DFT results

When IrIn2 [Fddd] is calculated with DFT (r2SCAN), the heat of formation is -0.25 eV per atom.